Computed values

tetragonal Sc4VRu5 (P4/mmm) by DFT (r2SCAN) -> energy of formation -0.55 eV/atom
cubic Cs2HfCl6 (Fm-3m) by r²SCAN+rVV10 -> energy of formation -2.41 eV/atom